Compound & Space group & System & Theory & Remark & Result \\
\hline
BaSrZr2O6 & P4/mmm & +2.4% uniaxial strain along [001] & rigid-ion Morse (force field) & - & energy relative to the unstrained cell 8.544 meV/atom; uniaxial stress, positive in tension 7.477 GPa \\
ordered Al$_{0.5}$In$_{0.5}$N & R$\bar{3}$m & uniaxially strained by +2.25% along [0001] & SCAN & - & energy relative to the unstrained cell 6.925 meV/atom; uniaxial stress, positive in tension 10.46 GPa \\
IrNiSi$_2$ & Pmm2 & (001) plane strained biaxially by -1% & PET-OMAD-S (machine-learned potential) & - & energy relative to the unstrained cell 2.673 meV/atom; mean in-plane stress, positive in tension -3.480 GPa \\
Nb$_2$Mo$_2$Se$_5$S & Pm & (001) plane strained biaxially by +1.6% & PET-OMAD-S (machine-learned potential) & - & energy relative to the unstrained cell 3.813 meV/atom; mean in-plane stress, positive in tension 2.055 GPa \\
MoW2O9 & Cmmm & +3% uniaxial strain along [001] & DFT (PBEsol) & - & energy relative to the unstrained cell 21.59 meV/atom; uniaxial stress, positive in tension 14.69 GPa \\
Sc2GaAlN4 & Cm & -1.5% biaxial strain in the (001) plane & DFT (PBE) & - & energy relative to the unstrained cell 6.108 meV/atom; mean in-plane stress, positive in tension -6.258 GPa \\
Sn$_2$PtS$_3$Se$_3$ & Cm & (001) plane strained biaxially by +1.6% & optB88-vdW & - & energy relative to the unstrained cell 4.689 meV/atom; mean in-plane stress, positive in tension 1.944 GPa \\
Pt$_3$Ni$_3$Al$_2$ & Pmmm & (001) plane strained biaxially by +1.6% & EAM (force field) & - & energy relative to the unstrained cell 3.054 meV/atom; mean in-plane stress, positive in tension 2.210 GPa \\
wurtzite InSb & P63mc & +0.75% shear strain between [1-100] and [11-20] & PET-OMAD-S+D3(BJ) (machine-learned potential) & - & energy relative to the unstrained cell 0.062 meV/atom; shear stress 0.104 GPa \\
ordered Zr$_{0.125}$Ti$_{0.875}$N & C2/m & (001) plane strained biaxially by +0.5% & GFN1-xTB (tight binding) & - & energy relative to the unstrained cell 0.825 meV/atom; mean in-plane stress, positive in tension 1.997 GPa \\
ordered Hf$_{0.5}$Zr$_{0.5}$O$_2$ & P2$_1$ & (001) plane strained biaxially by -1.2% & PET-OMAD-S (machine-learned potential) & - & energy relative to the unstrained cell 3.836 meV/atom; mean in-plane stress, positive in tension -4.572 GPa \\
tetragonal LiInO$_2$ & - & (001) plane strained biaxially by +1.5% & r²SCAN+rVV10 & - & energy relative to the unstrained cell 3.482 meV/atom; mean in-plane stress, positive in tension 3.604 GPa \\
GaAl$_2$ & P$\bar{3}$m1 & shear strain of +3% between the [1$\bar{1}$00] and [0001] directions & MACE-MPA-0 (machine-learned potential) & - & energy relative to the unstrained cell -0.855 meV/atom; shear stress -0.146 GPa \\
WMoS4 & - & sheet, +1% biaxial strain in its plane & DFT (LDA) & - & energy relative to the unstrained cell 2.857 meV/atom; mean in-plane stress, positive in tension 1.792 N/m \\
Nb$_3$AsP$_2$ & C2 & (100) plane strained biaxially by +2.4% & PET-OMAD-S (machine-learned potential) & - & energy relative to the unstrained cell 16.34 meV/atom; mean in-plane stress, positive in tension 6.553 GPa \\
Ta$_2$CS & R$\bar{3}$m & (10$\bar{1}$0) plane strained biaxially by -2.4% & PET-OMAD-S (machine-learned potential) & - & energy relative to the unstrained cell 15.82 meV/atom; mean in-plane stress, positive in tension -7.864 GPa \\
Sc$_2$AsPO$_8$ & I$\bar{4}$m2 & uniaxially strained by +1% along [100] & SevenNet-0+D3(BJ) (machine-learned potential) & - & energy relative to the unstrained cell 0.723 meV/atom; uniaxial stress, positive in tension 2.050 GPa \\
PtNi$_5$Ge$_2$Si$_4$ & Pm & (010) plane strained biaxially by +1.5% & DFT (PBEsol) & doubtful & energy relative to the unstrained cell 3.169 meV/atom \\
BaPI & Cc & (010) plane strained biaxially by +2.4% & PET-OMat-S (machine-learned potential) & - & energy relative to the unstrained cell 5.289 meV/atom; mean in-plane stress, positive in tension 0.946 GPa \\
Cu2HgSnSe4 & I-4 & +1% biaxial strain in the (001) plane & DFT (PBE) & - & energy relative to the unstrained cell 0.789 meV/atom; mean in-plane stress, positive in tension 0.527 GPa \\
ordered Sn$_{0.5}$Ge$_{0.5}$Se & - & 2D sheet, in-plane uniaxial ε = +1.6%, ⊥ shortest lattice translation & CHGNet 0.3.0 (machine-learned potential) & - & energy relative to the unstrained cell 0.267 meV/atom; uniaxial stress, positive in tension 0.109 N/m \\
ordered Zr$_{0.5}$Ti$_{0.5}$Si & P2$_1$/m & (100) plane strained biaxially by -0.5% & PET-OMat-S (machine-learned potential) & - & energy relative to the unstrained cell 0.765 meV/atom; mean in-plane stress, positive in tension -1.497 GPa \\
AsTe & Fm-3m & +1% biaxial strain in the (111) plane, other dimensions held & DFT (LDA) & - & energy relative to the unstrained cell 2.385 meV/atom; mean in-plane stress, positive in tension 1.494 GPa \\
MgSnGe2Sb4 & Cm & +1.5% uniaxial strain along [010] & DFT (PBE) & doubtful & energy relative to the unstrained cell 1.765 meV/atom \\
Cr$_2$Fe$_2$C & P4/mmm & uniaxially strained by -1% along [001] & MACE-MPA-0 (machine-learned potential) & - & energy relative to the unstrained cell 1.227 meV/atom; uniaxial stress, positive in tension -3.739 GPa \\
Zr5Ge3 & P63/mcm & +1% uniaxial strain along [0001] & DFT (PBE) & doubtful & energy relative to the unstrained cell 1.304 meV/atom \\
SnGe$_3$Se$_2$Te$_2$ & Pm & (001) plane strained biaxially by -1% & DFT (LDA) & - & energy relative to the unstrained cell 1.993 meV/atom; mean in-plane stress, positive in tension -1.304 GPa \\
epsilon-FeSi & P2$_1$3 & (111) plane strained biaxially by +2% & DFT (PBEsol) & - & energy relative to the unstrained cell 12.79 meV/atom; mean in-plane stress, positive in tension 9.335 GPa \\
ordered W$_{0.5}$Mo$_{0.5}$O$_3$ & P4/nmm & (001) plane strained biaxially by +1.5% & PET-OMat-S (machine-learned potential) & - & energy relative to the unstrained cell 8.334 meV/atom; mean in-plane stress, positive in tension 6.152 GPa \\
WS$_2$ & - & 2D sheet, uniaxial ε = -0.5% along the shortest lattice translation & GFN1-xTB (tight binding) & - & energy relative to the unstrained cell 0.267 meV/atom; uniaxial stress, positive in tension -0.579 N/m \\
W$_4$Mo$_2$Ir$_3$Ag$_3$ & Pm & -3% equibiaxial strain in (001), other strain components zero & PET-OMAD-S (machine-learned potential) & - & energy relative to the unstrained cell 59.64 meV/atom; mean in-plane stress, positive in tension -22.59 GPa \\
hexagonal VB$_2$ & - & (0001) plane strained biaxially by -2% & MACE-MPA-0 (machine-learned potential) & - & energy relative to the unstrained cell 14.56 meV/atom; mean in-plane stress, positive in tension -15.37 GPa \\